{"compound": "ScNiF₆", "space_group": "R3̄, #148", "method": "r²SCAN+U", "average Ni vibrational frequency ωav [cm^-1]": 293, "average Sc vibrational frequency ωav [cm^-1]": 291, "average F vibrational frequency ωav [cm^-1]": 291}
{"compound": "MgCuLaS₃", "space_group": "P2₁/m, #11", "method": "DFT-r2SCAN", "average La vibrational frequency ωav [cm^-1]": 111, "average Cu vibrational frequency ωav [cm^-1]": 123, "average Mg vibrational frequency ωav [cm^-1]": 211, "average S vibrational frequency ωav [cm^-1]": 226}
{"compound": "Ca₂TeSe", "space_group": "R3̄m, #166", "method": "r²SCAN+rVV10", "average Ca vibrational frequency ωav [cm^-1]": 168, "average Te vibrational frequency ωav [cm^-1]": 99, "average Se vibrational frequency ωav [cm^-1]": 122}
{"compound": "PtCaSi₃", "space_group": "I4mm, #107", "method": "DFT-r2SCAN", "average Ca vibrational frequency ωav [cm^-1]": 163, "average Pt vibrational frequency ωav [cm^-1]": 119, "average Si vibrational frequency ωav [cm^-1]": 270}
{"compound": "InCu₂Ho₂", "space_group": "P4/mbm, #127", "method": "DFT-r2SCAN", "average Ho vibrational frequency ωav [cm^-1]": 92, "average Cu vibrational frequency ωav [cm^-1]": 133, "average In vibrational frequency ωav [cm^-1]": 95}
{"compound": "AgPtSbO6", "space_group": "P-31c", "method": "DFT-r2SCAN", "average Ag vibrational frequency ωav [cm^-1]": 140, "average Pt vibrational frequency ωav [cm^-1]": 193, "average Sb vibrational frequency ωav [cm^-1]": 211, "average O vibrational frequency ωav [cm^-1]": 448}
{"compound": "Sr2AlGeP", "space_group": "P21/m", "method": "r²SCAN+rVV10", "average Sr vibrational frequency ωav [cm^-1]": 107, "average Al vibrational frequency ωav [cm^-1]": 268, "average Ge vibrational frequency ωav [cm^-1]": 125, "average P vibrational frequency ωav [cm^-1]": 250}
{"compound": "Sn₇Ir₃", "space_group": "Im3̄m, #229", "method": "DFT-r2SCAN", "average Ir vibrational frequency ωav [cm^-1]": 121, "average Sn vibrational frequency ωav [cm^-1]": 133}
{"compound": "GaLiRb₂F₆", "space_group": "R3̄m, #166", "method": "DFT-r2SCAN", "average Rb vibrational frequency ωav [cm^-1]": 95, "average Li vibrational frequency ωav [cm^-1]": 303, "average Ga vibrational frequency ωav [cm^-1]": 258, "average F vibrational frequency ωav [cm^-1]": 276}
{"compound": "FeCsS₂", "space_group": "Immm, #71", "method": "r²SCAN+rVV10", "average Cs vibrational frequency ωav [cm^-1]": 55, "average Fe vibrational frequency ωav [cm^-1]": 218, "average S vibrational frequency ωav [cm^-1]": 223}
{"compound": "Zn₂BaAs₂", "space_group": "Fddd, #70", "method": "r²SCAN+rVV10", "average Ba vibrational frequency ωav [cm^-1]": 76, "average Zn vibrational frequency ωav [cm^-1]": 134, "average As vibrational frequency ωav [cm^-1]": 152}
{"compound": "NaPr(SeO4)2", "space_group": "P-1", "method": "DFT-r2SCAN", "average Na vibrational frequency ωav [cm^-1]": 136, "average Pr vibrational frequency ωav [cm^-1]": 137, "average Se vibrational frequency ωav [cm^-1]": 340, "average O vibrational frequency ωav [cm^-1]": 443}